First-principles data

* Mg14CdPb (P-3m1): DFT-r2SCAN bulk modulus B0 41 GPa
* ordered Cs0.5Li0.5BC7 (Amm2): DFT-PBEsol bulk modulus B0 112 GPa
* NaLiTe (Pnma), substitutional Sb on the Te site (SbTe): r²SCAN+rVV10, against HSE06's band edges donor level below the CBM 2.88 eV, EA − EV of the dopant 1.06 eV, deepest defect level measured from the nearest band edge 1.06 eV
* HfGe2O6 (Pbcn): DFT-r2SCAN calculated energy band gap 3.75 eV